Calculated properties

Q: What does optB86b-vdW give for KRuO3 (space group P2_1/c) (remark: doubtful)?
A: The net magnetization is 0.1 μB/atom.

Q: What does hybrid DFT (HSE06) give for Ir3Ni3Cu (space group Cm)?
A: The density of electronic states g(E) within roughly 0.2 eV on either side of the Fermi level is 0.801 states/eV per atom.